DFT results

Q: What does PBEsol give for neutral interstitial carbon in RuPt<sub>4</sub>Pd<sub>3</sub> (I4/mmm, No. 139) (32-atom simulation cell)?
A: The density of states within about 0.4 eV of the Fermi level is 1.345 states/eV per atom.